First-principles data

A C atom (in C3NiO3; bonded to O and Ni, and to Ir of the surface; one of 2 alike) of the adsorbed product of the step Ni(CO)4 → Ni(CO)3* + CO* on clean Ir(111) (θ = 0.98 nm⁻²) was studied in RPBE ΔSCF on r2SCAN+rVV10 geometries (remark: its lab check passed, but had no case like this; the product may have lower forms), where its core-level C 1s binding energy (from the Fermi level, calibrated to one measured line) equals 285.72 eV.
Be dissolved in Nb2N (space group P-31m, trigonal) (Δμ_i ≤ 0 and vacancy E_f ≥ 0 as the only bounds on the rich limits, no limits from other compounds) was studied in RPBE on r2SCAN geometries (remark: the same calculation in r2SCAN missed its lab check), where its equilibrium activation energy of diffusion by Nb vacancies, from its most stable site (Nb-rich) equals 6.17 eV and its equilibrium activation energy of diffusion by Nb vacancies, from its most stable site (N-rich) equals 3.65 eV.
Within optB88-vdW on rev-vdW-DF2 geometries, an ordered monolayer of the phosphonic acid C10H6F17O3P (R-PO(OH)2 → RPO3H* + ½ H2, R = 1H,1H,2H,2H-perfluorodecyl) on clean Pt(111) (packing density 3.75 molecules/nm², 1 per supercell) (remark: not checked against measurements) is found to have a reaction energy per molecule (from the uncoated surface and the gas, negative if favourable) of -2.04 eV.
One impact of a neutral 50 eV Ar atom on pristine TiN(100) (incident at 30° from the normal, on a line that passes 0.06 Å from N at the top and 1.98 Å from Ti 0.2 Å below the top, slab at 0 K, depths below the host's highest atom, negative above it) was studied in r2SCAN molecular dynamics (remark: one trajectory, not a mean), where its distance from the projectile to its nearest atom (at 26.3 fs) equals 1.30 Å, its distance from the projectile to its nearest atom (at 27.5 fs) equals 1.31 Å, its distance from the projectile to its nearest atom (at 62.8 fs) equals 2.37 Å, its distance from the projectile to its nearest atom (at 150.7 fs) equals 2.53 Å, its distance from the projectile to its nearest atom (at 193.5 fs) equals 3.35 Å and its distance from the projectile to its nearest atom (at 219.7 fs) equals 4.26 Å.
Within r2SCAN ΔSCF on r2SCAN+rVV10 geometries, a V atom (in Cl2H2O2V; bonded to 2 O and 2 Cl, and to O of the surface) of the adsorbed product of the step O-VOCl2* + H2O → O-VCl2(OH)2* (earlier: VOCl3 binds at O-H and loses Cl as HCl) on α-cristobalite SiO2(101) with 4.9 single silanols per nm² (coverage 0.61 per nm²) (remark: its lab check passed, but had no case like this; its calibration, in a metal, may not carry over; the product may have lower forms; less sure, as electrons probably drifted into a level that the hole pulls down; less sure for a transition metal in a compound) is found to have a core-level V 2p3/2 binding energy (from the vacuum level of the adsorbate-free surface, calibrated to one measured line) of 523.97 eV.
the gas-phase dissociation Mn(OH)(acac) → Mn(OH) + acac (acac: acetylacetonato) was studied in r2SCAN-D4//ωB97X-D3(BJ) (remark: not checked against measurements), where its bond dissociation energy at 0 K equals 4.32 eV.
Within PBEsol ΔSCF on HSE06 geometries, an In atom (bonded to 4 O at 2.03 to 2.12 Å; 4.8 Å from the defect's centre; 5.6 Å into the amorphous InGaZnO4 from the other interface) at an O vacancy with added 2 H (charge +4; 5.5 Å into the amorphous InGaZnO4 from the interface) in a stack of amorphous HfO2 film on amorphous InGaZnO4 (remark: atoms' shifts narrowly missed their lab check; one small model of the interface; includes a wider rearrangement of the stack; atoms move off their sites; the passivant doesn't stay bonded at the defect) is found to have a core-level In 3d binding-energy shift (relative to the same atom without the defect) of 0.77 eV, an initial-state part of the In 3d shift (relative to the same atom without the defect) of 0.89 eV and a final-state (screening) part of the In 3d shift (relative to the same atom without the defect) of -0.12 eV.
Within RPBE//rev-vdW-DF2, the reaction SiH4* → SiH3* + H* on Ru/Si-terminated CsCl-type RuSi(110) precovered with 14.4 Si per nm² (0.97 nm² of surface per periodic cell) (remark: not checked against measurements; the surface itself rearranges) is found to have a reaction energy (each species adsorbed separately) of -0.50 eV.
Within HSE06 on r2SCAN geometries, an O atom (bonded to 3 Ga; 2.82 Å from the defect) at an O vacancy (charge 0; the missing O was bonded to 2 Ga and 1 Zn; nearest metals Ga at 1.5 Å, Ga at 1.6 Å, Zn at 2.7 Å, Ga at 3.0 Å and Ga at 3.5 Å) in amorphous In-Ga-Zn oxide (In:Ga:Zn = 1:4:1) (remark: such values missed their lab check; a learned potential made the glass) is found to have a quadrupole coupling C_Q of ¹⁷O of 6.51 MHz.
Within ωB97X-D3(BJ), a reaction intermediate (RhCl(CO)2 + GeH2 → Rh(GeH2Cl)(CO)2, insertion, gas phase) (S = 0, old bonds retained and new bonds formed, not on the reaction path) is found to have a Rh-Cl distance (bond that the reaction breaks) of 2.37 Å, a Rh-Cl Mayer bond order (bond that the reaction breaks) of 0.48, a Rh-Ge distance (bond that the reaction forms) of 2.82 Å, a Rh-Ge Mayer bond order (bond that the reaction forms) of 0.28, a Ge-Cl distance (bond that the reaction forms) of 2.35 Å and a Ge-Cl Mayer bond order (bond that the reaction forms) of 0.63.
The band of the Si-C stretch of CH3 bonded to Si (mixed with the rock of CH3 bonded to Si; the higher in wavenumber of 2 such; one mode per cell) at the reacting site after the step SiMe3* → SiMe2* + Me* (earlier: SiMe3(NMe2) dissociates at its bond to NMe2) on clean Ru(0001) (cell covering 1.0 square nanometres) was studied in rev-vdW-DF2 (remark: not checked against measurements; the product may have lower forms), where its infrared intensity (per cell, field normal to the surface) equals 2.4 km/mol.
single Cs atom on free-standing ML 1T-HfSe2 with a top-bottom Se vacancy pair at the shortest possible separation (transition state for permeation through the layer) was studied in r2SCAN+rVV10, where its distance from the sheet's mid-plane equals 0.08 Å, its Bader charge of Cs equals 0.72 e, its shortest Cs-Se distance equals 3.29 Å, its shortest Cs-Hf distance equals 3.43 Å and its deformation energy of the sheet equals 2.24 eV.
Se_As substitutional defect in the As core of a pure-edge Lomer dislocation in GaAs (space group F-43m, cubic) (Burgers vector 1/2⟨110⟩, line along ⟨110⟩, glide plane (001), core structure: 5/7 ring, one defect per 16.0 Å of line) was studied in DFT-r2SCAN (remark: the crystal between the cell's cores is strongly sheared), where its distance from Se to its nearest atom (at the core, charge +1) equals 2.47 Å, its Löwdin charge of Se (at the core, charge +1) equals -0.04 e, its distance of its best site from the core's centre (charge +1) equals 9.0 Å and its excess Voronoi volume of its best site in the clean core (charge +1) equals 2.0 %.
the bimolecular surface reaction of Zn(C2H5)2F and RhF5 adsorbates to Rh(C2H5)F5 and Zn(C2H5)F adsorbates on the (111) face of rhodium was studied in harmonic transition-state theory on rev-vdW-DF2 (remark: this method missed its lab check on barriers; only an estimate, as no saddle converged; a reactant or product has no intact minimum; further bonds break past the saddle), where its log10 of the backward rate constant in s⁻¹ (300 °C, per site at unit coverages) equals 8.9.
Within B3LYP-D4/C-PCM, aqueous Si(C(CH3)3)(CH3)2-OSiH3 (starting structure, before any attack on the bond at the dash) is found to have a Si-O distance (bond to the leaving group) of 1.670 Å.
Within DFT-r2SCAN, interstitial Pt in α-AlF3 (space group R-3c) (remark: the guest may have taken a host atom's site; this charge state isn't settled) is found to have a distance from the Pt atom to its nearest neighbour, F (charge +4) of 1.92 Å and a distance from the Pt atom to its nearest neighbour, F (charge +3) of 1.95 Å.
Within B2GP-PLYP-D3(BJ)//ωB97X-D3(BJ), the gas-phase dissociative ionization e⁻ + LaCp2(SiH3) → LaCp2 + SiH3⁺ + 2 e⁻ (remark: not checked against measurements) is found to have a thermochemical threshold energy at 0 K of 10.65 eV.
Within HSE06 (partly with r2SCAN force constants) + T-matrix and Boltzmann transport, S_O in corundum-type Ga2O3 (neutral point defects, number density 1·10²⁰ cm⁻³) (remark: the same calculation in r2SCAN missed its lab check) is found to have a mean phonon-defect scattering rate from the mass change alone (1.5 THz) of 0.012 ns⁻¹, a mean phonon-defect scattering rate from the mass change alone (2 THz) of 0.037 ns⁻¹, a mean phonon-defect scattering rate from the mass change alone (3 THz) of 0.18 ns⁻¹, a mean phonon-defect scattering rate from the mass change alone (4 THz) of 0.40 ns⁻¹, a mean phonon-defect scattering rate from the mass change alone (6 THz) of 0.49 ns⁻¹ and a mean phonon-defect scattering rate from the mass change alone (8 THz) of 13 ns⁻¹.
(La, Si)-codoped HfO2 in the antipolar Pbca structure (12.5% and 6.25% cation substitution, respectively, with compensating vacancies at 3.12% of O sites) (relaxed lattice parameters and positions (zero stress), one Hf26La4Si2O62 SQS, no configurational averaging) was studied in r2SCAN+rVV10 (remark: not checked against measurements), where its energy relative to the polar Pca21 phase equals -5.7 meV per formula unit.
Within PBEsol on r2SCAN+rVV10 geometries, (001)-oriented polar orthorhombic Hf0.5Zr0.5O2 (space group Pca2_1) between short-circuited (110)-oriented molybdenum electrodes (8 cation planes thick, ordered alloy, bcc Mo strained to fit the film, abrupt single-domain model, polarization counted from cubic fluorite, with Mo in place of all the outermost cations and 1 O added for each outermost cation at its top interface, polarized away from the top interface) (remark: not checked against measurements; sensitive to spin; the film became distorted at an interface) is found to have a shift of the top interface's electron barrier from the stoichiometric interface's of 1.02 eV.
The band of the torsion of OH bonded to Hf (mixed with the motion of the slab's own bonds; one mode per cell) at the reacting site before the step O-H* + TiCl4 → O-TiCl3* + HCl on hydroxylated monoclinic HfO2(-111) with terminal and bridging OH densities of 2.3 and 2.3 nm⁻² respectively (cell covering 1.3 square nanometres) was studied in rev-vdW-DF2 (remark: not checked against measurements; less sure, as it couples to atoms that were held), where its infrared intensity (per cell, field normal to the surface) equals 17 km/mol.
A Ga atom (neighbours O at 1.83, 1.90, 1.90, 1.98 and 2.02 Å; nearest metal Ga at 2.77 Å; 2.55 Å from the defect) at interstitial H (charge +1; as a hydroxyl; nearest metals Ga at 2.5 Å, Ga at 2.6 Å, Ga at 2.6 Å, Zn at 2.7 Å and In at 2.8 Å) in a-InGaZnO (In:Ga:Zn = 2:3:1) was studied in DFT-r2SCAN (remark: such values missed their lab check; a learned potential made the glass), where its quadrupole coupling C_Q of ⁷¹Ga equals -4.8 MHz and its field-gradient asymmetry η equals 0.50.
Within DFT-r2SCAN, Si on C's site near the interface of nitrided SiO2 on the polar faces of 4H-SiC (0.7 Å into the 4H-SiC from interface 1, the Si face, (0001), of 4H-SiC against nitrided SiO2, at a site bonded to 4 Si, Fermi level at the VBM of 4H-SiC, against Si and graphite) (remark: one site in one model; includes a wider rearrangement of the stack; its rebonding leaves an atom further out short of a bond; not converged with the cell's size; not checked against measurements) is found to have a formation energy (charge +4) of 3.53 eV.
a bilayer of GaSe-type Ga2SSe (Se-Ga-Ga-S from the bottom) on HfS2 midway between AbC AbbA and AbC BccB stacking (stacking listed bottom to top, anions in uppercase, layers strained to a common in-plane lattice constant) was studied in optB86b-vdW (remark: not checked against measurements; sensitive to the choice of valence shells), where its energy relative to AbC AbbA stacking equals 18.72 meV per unit cell and its interlayer spacing between the facing atomic planes equals 3.215 Å.
Within TASK on r2SCAN geometries, Mn-substituted GaAs (F-43m, 3.12% Mn occupancy on the Ga site, 6.9×10²⁰ cm⁻³) (neutral dopant in a -43m configuration, repeated periodically, cell clamped at the dopant-free r2SCAN lattice, SO coupling ignored) (remark: not checked against measurements) is found to have a Fermi level below the valence band edge (undoped host with as many holes in jellium) of 0.235 eV.
Within LAK with a full core hole on r2SCAN geometries, an O atom (neighbours Ga at 1.81 Å (which has 4 O), Ga at 2.03 Å (6 O), Ga at 2.05 Å (5 O), Ga at 2.19 Å (5 O); 2.34 Å from the defect) at an O vacancy (charge +2; the missing O was bonded to 3 Ga; nearest metals Ga at 2.1 Å, Ga at 2.5 Å, Ga at 2.8 Å, Ga at 3.1 Å and Ga at 3.2 Å) in amorphous oxide of In and Ga in the atomic ratio 1:5 (remark: such values missed their lab check; a learned potential made the glass) is found to have a shift of the onset of the O K-edge absorption (relative to the same atom without the defect) of -0.67 eV and a shift of the centroid of the O K-edge absorption (relative to the same atom without the defect) of -0.38 eV.
a polar tetragonal (P4mm) BaTiO3(001) slab between the (001) faces of two short-circuited aluminum electrodes (17 cation planes thick, ending in BaO, fcc Al strained to fit the film, started as one domain, polarity named as it started, planes counted from the interface that the polarization points away from) was studied in r2SCAN+rVV10 (remark: not checked against measurements; the film split into two opposed domains, so its polarization and field are only means; an electrode reconstructed), where its density of states at the Fermi level in cation plane 7 equals 0.0084 per eV per cation, its density of states at the Fermi level in cation plane 8 equals 0.81 per eV per cation, its density of states at the Fermi level in cation plane 9 equals 0.013 per eV per cation, its density of states at the Fermi level in cation plane 10 equals 1.1 per eV per cation, its density of states at the Fermi level in cation plane 11 equals 0.015 per eV per cation and its density of states at the Fermi level in cation plane 12 equals 1.0 per eV per cation.
Within PBEsol ΔSCF on r2SCAN+rVV10 geometries, a C atom (in C6H14N; bonded to H, N and 2 C; C-N 1.49 Å, C-C 1.53 to 1.54 Å) of the adsorbed product of the step SiH3(NiPr2) → SiH3* + NiPr2* on 0.5 ML O(3-fold hollow)/Mo(110)-(2×1) (θ = 0.89 nm⁻²) (remark: not checked against measurements; the product may have lower forms) is found to have a core-level C 1s binding-energy shift (relative to C bonded to H, N and 2 C in gaseous SiH3(NiPr2), after adding the adsorbate-free surface's work function) of -1.03 eV.
Within DFT-r2SCAN, a Ge dangling bond (backed by two Si and one Ge) with N in place of the Ge near the interface of SiO2 on relaxed Si0.25Ge0.75(001) (1.4 Å into the Si0.25Ge0.75 from interface 1) (remark: one site in one model; not checked against measurements) is found to have a passivation reaction energy (negative if exothermic) exchanging atoms with N2 molecules and Ge (Fermi level at mid-gap of Si0.25Ge0.75) of -0.57 eV.
Within DFT-HSE06, H_i in θ-Al2O3 (space group C2/m, monoclinic) (M_tot = 1 μ_B at q = 0, M_tot = 0 μ_B at q = -1) (remark: one charge is never the lowest (negative U); such energies were too low in their lab check) is found to have a vertical emission energy if radiative (electron capture at charge 0) of 0.53 eV, a vertical photoionization energy (electron release from charge -1) of 5.43 eV, a vertical emission energy if radiative (hole capture at charge -1) of 1.15 eV and a vertical photoionization energy (hole release from charge 0) of 6.05 eV.
Within DFT-r2SCAN, the N_Si–Ni_i complex in diamond cubic Si (M_tot = 0 μ_B at q = +1, M_tot = 1 μ_B at q = 0, metastable state at q = 0) (remark: this method missed its lab check) is found to have a transition level above valence band (+1/0) of 0.19 eV and a transition level below conduction band (+1/0) of 0.58 eV.
An In atom (bonded to 5 O and 1 H; to 5 O without the defect; 2.29 Å from the defect) at an O vacancy holding one H (charge -1; as H on metal; the missing O was bonded to 2 In and 1 Ga; nearest metals Zn at 1.6 Å, Ga at 1.7 Å, In at 2.3 Å, In at 2.5 Å and In at 3.7 Å) in a-InGaZnO (In:Ga:Zn = 1:2:1) was studied in DFT-r2SCAN (remark: such values missed their lab check, which had only other elements; a learned potential made the glass; metals trap two of the electrons, and in HSE06 such forms are almost never as stable as charge +1), where its quadrupole coupling C_Q of ¹¹⁵In equals 232 MHz and its field-gradient asymmetry η equals 0.51.